With r2SCAN-D4//PBE0-D3(BJ), we obtain for the gas-phase reaction La(OtBu)3 → La(OH)(OtBu)2 + Me2C=CH2 (remark: not checked against measurements) an enthalpy of activation, ΔH‡, at T = 298 K for one step of 259.3 kJ/mol. With PW6B95-D3(BJ)//ωB97X-D3(BJ), we obtain for the gas-phase reaction Al(CH3)3 + cyclo[CH2SiH2CH2SiH2] → Al(CH2SiH2CH2SiH2CH3)(CH3)2 (second reactant: a molecular model of a carbosilane ring of two Si; surface modeled: a low-k organosilicate) (remark: not checked against measurements) an enthalpy barrier at 298 K with respect to the free reactants on the singlet potential energy surface of 78.5 kJ/mol. With PW6B95-D3(BJ)//ωB97X-D3(BJ), we obtain for the gas-phase reaction CH3CH2OH + Si(NH2)4 → NH3 + Si(NH2)3(OCH2CH3) (second reactant: a molecular model of an amino group; surface modeled: silicon nitride) (remark: not checked against measurements) an enthalpy barrier at 298 K with respect to the free reactants on the singlet potential energy surface of 63.4 kJ/mol. Calculations on the gas-phase reaction CoCp(cod) + H2 → CoH(cod) + CpH (cod: 1,5-cyclooctadiene) with ωB97M(2)//PBE0-D3(BJ) (remark: not checked against measurements; the saddle lies below the separated products; far from the other functionals; the products need a change of spin; oxidative addition wasn't searched) yield a ΔH‡ (298 K), one step, relative to separated reactants of 323.8 kJ/mol. Calculations on the gas-phase reaction AlH2(OSiMe3) → AlH + SiMe3(OH) with ωB97M-V//PBE0-D3(BJ) (remark: not checked against measurements) yield an enthalpy of activation, ΔH‡, at T = 298 K for one step of 310.8 kJ/mol, a G_TS − G_reactants at 298 K and 1 bar, single step of 313 kJ/mol, a G_TS − G_reactants at 500 K and 1 bar, single step of 314 kJ/mol and a G_TS − G_reactants at 700 K and 1 bar, single step of 316 kJ/mol. With PW6B95-D3(BJ)//ωB97X-D3(BJ), we obtain for the gas-phase reaction CoCp2 + Si(NH2)4 → Co(NHSi(NH2)3)Cp + CpH (second reactant: a molecular model of an amino group; surface modeled: silicon nitride) (remark: not checked against measurements; another of the model's groups binds in the highest saddle, which may lie too low) a ΔH‡(298 K) relative to separated reactants on the doublet surface of 112.2 kJ/mol. Calculations on the gas-phase reaction Mo(N(CH3)2)4 → MoH(N(CH3)2)3 + CH3NCH2 with r2SCAN+rVV10//PBE0-D3(BJ) (remark: the same calculation in ωB97M-V missed its lab check on main-group barriers; the saddle lies below the separated products; the products need a change of spin) yield a ΔH‡ at 298 K for one step of 92.9 kJ/mol. Calculations on the gas-phase proton-transfer reaction TaBr5 + HCl → TaBr4Cl + HBr with PBE0-D3(BJ)//ωB97X-D3(BJ) (remark: the same calculation in ωB97M-V missed its lab check on activation energies) yield an enthalpy barrier at 298 K with respect to the free reactants on the singlet potential energy surface of 5.2 kJ/mol. Calculations on the Zn(CH2)(CH3) + H2O abstraction channel of the gas-phase Zn(CH3)2 + OH reaction with PBE0-D3(BJ)//ωB97X-D3(BJ) (remark: the same calculation in ωB97M-V missed its lab check on activation energies) yield a ΔH‡(298 K) relative to separated reactants on the doublet surface of -26.9 kJ/mol. With ωB97M-V//ωB97X-D3(BJ), we obtain for the gas-phase activation of H2O by Ir(acac) to give the oxidative addition product IrH(acac)(OH) (acac: acetylacetonate) (remark: this method missed its lab check on activation energies) an enthalpy barrier at 298 K with respect to the free reactants on the singlet potential energy surface of -58.5 kJ/mol. Calculations on the gas-phase ligand exchange HfF4 + SiH2Cl2 → HfClF3 + SiH2ClF with ωB97M-V//ωB97X-D3(BJ) (remark: not checked against measurements) yield an enthalpy barrier at 298 K with respect to the free reactants on the singlet potential energy surface of 23.5 kJ/mol. With ωB97M(2)//PBE0-D3(BJ), we obtain for the gas-phase reaction AsH2(NEtMe) → AsH2(NHMe) + C2H4 (remark: not checked against measurements) an enthalpy of activation, ΔH‡, at T = 298 K for one step of 273.8 kJ/mol. Calculations on the gas-phase reaction InH2(OMe) → InH + MeOH with ωB97M-V//PBE0-D3(BJ) in PySCF (remark: not checked against measurements) yield an enthalpy of activation, ΔH‡, at T = 298 K for one step of 185.3 kJ/mol. With CCSD(T)//ωB97X-D3(BJ) (ωB97X-V for some structures), we obtain for the gas-phase reaction MoOCl4 + SiH3OH → Mo(OSiH3)(OH)Cl4 (second reactant: a molecular model of a lone silanol, in its smallest model; surface modeled: silica) (remark: not checked against measurements; its basis overbinds saddles with such heavy atoms, so the barrier is probably too low) an enthalpy barrier at 298 K with respect to the free reactants on the singlet potential energy surface of 104.5 kJ/mol. With r2SCAN-D4//ωB97X-D3(BJ), we obtain for the gas-phase oxidative addition Rh(EtCp) + NH3 → RhH(EtCp)(NH2) (remark: the same calculation in ωB97M-V missed its lab check on activation energies) an enthalpy barrier at 298 K with respect to the free reactants on the singlet potential energy surface of -19.0 kJ/mol. Calculations on the gas-phase reaction GeH3(nPr) → GeH2 + C3H8 with ωB97M-V//PBE0-D3(BJ) (remark: this method missed its lab check) yield an enthalpy of activation, ΔH‡, at T = 298 K for one step of 249.7 kJ/mol, a G_TS − G_reactants at 298 K and 1 bar, single step of 247 kJ/mol, a G_TS − G_reactants at 500 K and 1 bar, single step of 245 kJ/mol and a G_TS − G_reactants at 700 K and 1 bar, single step of 244 kJ/mol. With PBE0-D3(BJ), we obtain for the gas-phase reaction As(NiPr2)3 → AsH(NiPr2)2 + iPrN=CMe2 (remark: not checked against measurements) an enthalpy of activation, ΔH‡, at T = 298 K for one step of 252.1 kJ/mol and a ΔS‡ (298 K, 1 bar), one step of 10 J/(mol K). Calculations on the gas-phase reaction GeMe3(NHEt) → GeMe3(NH2) + C2H4 with PBE0-D3(BJ) (remark: not checked against measurements) yield an enthalpy of activation, ΔH‡, at T = 298 K for one step of 259.0 kJ/mol and a ΔS‡ (298 K, 1 bar), one step of -5 J/(mol K). Calculations on the gas-phase reaction Zr(iBu)(NMe2)3 → ZrH(NMe2)3 + Me2C=CH2 with ωB97M(2)//PBE0-D3(BJ) (remark: not checked against measurements) yield an enthalpy of activation, ΔH‡, at T = 298 K for one step of 121.6 kJ/mol. With CCSD(T)//PBE0-D3(BJ), we obtain for the gas-phase reaction Ti(OMe)4 + H2 → TiH(OMe)3 + MeOH (remark: not checked against measurements) a ΔH‡ (298 K), one step, relative to separated reactants of 138.3 kJ/mol. Calculations on the gas-phase reaction MoO2Br2 + Si(NH2)(OSiH3)3 → MoO2(NH2)Br + SiBr(OSiH3)3 (second reactant: a molecular model of an amino group on oxide; surface modeled: silicon oxynitride) with ωB97M-V//ωB97X-D3(BJ) (remark: not checked against measurements; another of the model's groups binds in the highest saddle, which may lie too low) yield an enthalpy barrier at 298 K with respect to the free reactants on the singlet potential energy surface of 16.9 kJ/mol. Calculations on the gas-phase reaction SiH3Cl + NH3 → SiH2Cl(NH2) + H2 with ωB97M-V//PBE0-D3(BJ) (remark: not checked against measurements; the barrier from the reactants' complex may be much higher) yield a ΔH‡ (298 K), one step, relative to separated reactants of 136.8 kJ/mol, a Gibbs free energy of activation at 298 K and 1 bar (one step, relative to separated reactants) of 179 kJ/mol, a Gibbs free energy of activation at 500 K and 1 bar (one step, relative to separated reactants) of 207 kJ/mol and a Gibbs free energy of activation at 700 K and 1 bar (one step, relative to separated reactants) of 235 kJ/mol. Calculations on the addition reaction MoO2Br2 + H2O → MoO(OH)2Br2 in the gas phase with CCSD(T)//ωB97X-D3(BJ) (remark: not checked against measurements; its basis overbinds saddles with such heavy atoms, so the barrier is probably too low) yield an enthalpy barrier at 298 K with respect to the free reactants on the singlet potential energy surface of 84.7 kJ/mol. Calculations on the gas-phase reaction Ru(hfac)3 + H2O → Ru(OH)(hfac)2 + Hhfac (hfac: hexafluoroacetylacetonato) with r2SCAN-D4//PBE0-D3(BJ) (remark: not checked against measurements; the saddle lies below the separated products; a lower saddle may have been missed; the barrier from the reactants' complex may be much higher) yield a ΔH‡ (298 K), one step, relative to separated reactants of 108.4 kJ/mol.